With r2SCAN+rVV10, we obtain for NaAlS$_2$ (No. 186) an energy of formation of -1.16 eV/atom.
With r2SCAN, we obtain for Ca3Ni8Pd (R-3m) an energy of formation of -0.19 eV/atom.
Calculations on CdI (C2/m) with r2SCAN+D4 yield an energy of formation of -0.43 eV/atom.
With r2SCAN+U, we obtain for K$_4$FeCrO$_8$ (No. 11) an energy of formation of -1.75 eV/atom.